We ran PBEsol on BaCaHf2O6 in P4/mmm and found that its calculated minimum vertical band gap is 3.640 eV. We ran GW (G0W0@PBE) on sellaite (MgF2) (-0.5% biaxial strain in the (001) plane) and found that its calculated minimum vertical band gap is 11.41 eV. When unstrained MgF2 (P42/mnm) is measured, the band gap is 12.2 eV. When MgCdTe2 in R3m is calculated with HSE06@PBE, the calculated minimum vertical band gap is 1.949 eV. When trigonal Te in P3221 is calculated with r2SCAN, the calculated minimum vertical band gap is 0.523 eV. Experimentally, Te (P3221) has a band gap of 0.34 eV (crystalline Te). We ran HSE06 on HfTiZr2O8 in P-42m and found that its calculated minimum vertical band gap is 5.080 eV. When Na3Ba3BiP2 in P-6 is calculated with HSE06@PBE, the calculated minimum vertical band gap is 1.114 eV. When YLuAl2O6 in P-3m1 (+1.2% uniaxial strain along [0001]) is calculated with HSE06@PBE, the calculated minimum vertical band gap is 5.779 eV. When GeBi2Sb2Se7 in P3m1 is calculated with HSE06@PBE (remark: doubtful: the step to a band edge, which was taken from another method's bands, may not hold here), the calculated minimum vertical band gap is 0.328 eV.